Simulation summary

When cubic Al₅Sr in F4̄3m, cubic is calculated with DFT-PBEsol, the density is 2.997 g/cm³, the mean distance to the nearest neighbour is 2.944 Å, the lattice constant a is 7.901 Å and the mean distance from the Al site to its first shell of neighbours is 3.000 Å.
When MoCoRh5Pb in Pmmm (on the lattice of MoCoRh5Ga) is calculated with DFT-PBEsol (remark: without LO-TO splitting), the highest zone-center phonon is 285 cm-1.
When rhombohedral AlGaY₃Sb₅ in R3m, rhombohedral is calculated with DFT-PBEsol, the electron effective mass is 0.05 m_e.
We ran r2SCAN+D3(BJ)-ATM on rhombohedral Ga₂BiLaO₆ in R3, rhombohedral (remark: without LO-TO splitting) and found that its highest zone-center phonon is 715 cm-1.
We ran HSEsol on cubic Ag₃Zn in Pm3̄m, cubic and found that its volume is 16.2 Å³/atom.
When monoclinic TiZrNb₂S₄Se₄ in C2/m, monoclinic is calculated with rVV10, the lowest optical phonon at the zone centre (negative if imaginary) is 70.38 cm⁻¹.
When chalcopyrite CGSe in I4̄2d, tetragonal is calculated with AK13, the theoretical band gap is 0.94 eV. In experiments on it, the band gap is 1.63 eV.
When orthorhombic BiCdEuK₂Sb in I2₁2₁2₁, orthorhombic is calculated with DFT-r2SCAN (remark: without LO-TO splitting), the highest zone-center phonon is 141 cm-1.